{"compound": "WTaS₃Te", "space_group": "P3m1", "system": "+3% uniaxial strain parallel to [11̄00]", "method": "rVV10", "lowest optical phonon at the zone centre (negative if imaginary) [cm⁻¹]": 20.30}